Calculated properties

r2SCAN+rVV10 predicts that zinc-blende zinc telluride (100)/tetragonal tin monoxide (001) has a W_sep of 0.247 J m-2, a minimum distance across the interface d_min of 2.86 Å and an interface dipole of 0.948 eV. r2SCAN+rVV10 predicts that monoclinic lanthanum disilicate (001)/trigonal lanthanum oxide (0001) has a W_sep of 1.22 J m-2, a minimum distance across the interface d_min of 2.17 Å and an interface dipole of 0.473 eV. r2SCAN+rVV10 with HSE06 band edges gives rhombohedral RbTbS2 (0001) on an orthorhombic dicesium trisulfide (110) substrate (remark: 4f levels left out) a band offset VBM(RbTbS2) − VBM(Cs2S3) of 0.449 eV and a band offset CBM(RbTbS2) − CBM(Cs2S3) of 1.16 eV. r2SCAN+rVV10 with HSE06 band edges predicts that rhombohedral bismuth telluride (0001) on a monoclinic arsenic trisulfide (010) substrate has a band offset VBM(Bi2Te3) − VBM(As2S3) of 0.826 eV and a band offset CBM(Bi2Te3) − CBM(As2S3) of -1.62 eV. r2SCAN+rVV10 with HSE06 band edges predicts that tetragonal copper zinc germanium sulfide (001) on a tetragonal strontium molybdate (001) substrate has a band offset VBM(Cu2ZnGeS4) − VBM(SrMoO4) of 3.38 eV and a band offset CBM(Cu2ZnGeS4) − CBM(SrMoO4) of -0.141 eV. r2SCAN+rVV10 gives P-3m1 Ag2BaS2(0001) on Fd-3m Si(100), fit 3 a W_sep of 1.13 J m-2, a minimum distance across the interface d_min of 2.23 Å and an interface dipole of -1.00 eV. r2SCAN+rVV10 with HSE06 band edges gives rhombohedral sodium bifluoride (01-12) on a ferroelectric orthorhombic zirconia (100) substrate, coincidence cell 2 a band offset VBM(NaHF2) − VBM(ZrO2) of -2.21 eV and a band offset CBM(NaHF2) − CBM(ZrO2) of 1.70 eV. r2SCAN+rVV10 with HSE06 band edges gives cubic sodium fluoride (100) on a hexagonal cadmium selenide (10-10) substrate, coincidence cell 2 a band offset VBM(NaF) − VBM(CdSe) of -3.75 eV and a band offset CBM(NaF) − CBM(CdSe) of 3.63 eV. r2SCAN+rVV10 with HSE06 band edges gives P63/mmc Pt2Si3(10-10) on Pna21 CdP2(100) (remark: this method failed a lab check: a barrier's change between two metals on one substrate) an E_c − E_F at the interface of 0.911 eV and an E_F − E_v at the interface of 1.21 eV. r2SCAN+rVV10 with HSE06 band edges predicts that cubic lead selenide (110) covered by rock-salt erbium arsenide (100), coincidence cell 3 (remark: this method failed a lab check: a barrier's change between two metals on one substrate; 4f levels left out) has an E_F − E_v at the interface of 0.647 eV. r2SCAN+rVV10 predicts that B2 HoMg (110)/chalcopyrite silver indium telluride (110) (remark: this method failed a lab check: work of separation) has a W_sep of 1.77 J m-2. r2SCAN+rVV10 predicts that rhombohedral bismuth selenide (0001)/rock-salt lithium iodide (111) has a W_sep of 0.319 J m-2, a minimum distance across the interface d_min of 2.59 Å and an interface dipole of 0.117 eV. r2SCAN+rVV10 with HSE06 band edges predicts that tetragonal Ba2OTe (001) covered by fcc aluminum (100) (remark: this method failed a lab check: a barrier's change between two metals on one substrate) has an E_c − E_F at the interface of 0.981 eV and an E_F − E_v at the interface of 1.43 eV. r2SCAN+rVV10 with HSE06 band edges gives cubic zinc selenide (110) covered by tantalum nitride (10-10) [P-6m2] (remark: this method failed a lab check: a barrier's change between two metals on one substrate) an E_c − E_F at the interface of 1.83 eV and an E_F − E_v at the interface of 0.516 eV. r2SCAN+rVV10 with HSE06 band edges gives R-3 CaSnO3(01-12) on I-42d CuInS2(101) a band offset VBM(CaSnO3) − VBM(CuInS2) of -2.61 eV and a band offset CBM(CaSnO3) − CBM(CuInS2) of 1.00 eV. r2SCAN+rVV10 gives P63/mmc Co(0001) on I4/mmm MoSi2(101) a W_sep of 4.16 J m-2, a minimum distance across the interface d_min of 2.18 Å and a contact potential V_c of 0.0948 eV.